In(NMe2)3 adsorbed on bare amorphous InGaZnO4, coverage 0.86 per nm², intact / RPBE-D3//r²SCAN+rVV10 (remark: not checked against measurements; one small patch, and a learned potential made the glass; counts from the monomer, though the vapour can be largely dimers) / adsorption energy (negative if bound) -3.73 eV
tetragonal HfO2:Al,Ta (P42/nmc, 6.25% Al and 6.25% Ta relative to all cations), clamped to the polar phase's (001) plane at +2% biaxial strain, in its own lowest orientation, one quasi-random Hf28Al2Ta2O64 cell / r²SCAN+rVV10 (remark: not checked against measurements; the tetragonal cell is distorted, and is tetragonal only on average) / mean optical permittivity 4.60
cleavage of the free Ga(OAc) cation into Ga⁺ and a neutral OAc fragment / ωB97M-V//ωB97X-D3(BJ) (remark: not checked against measurements) / dissociation energy at 0 K 1.69 eV
gaseous Mg(iPr)Cl, name: chloro(isopropyl)magnesium / ωB97M-V//ωB97X-D3(BJ) / change in the cation's energy on relaxing from the neutral's geometry -0.69 eV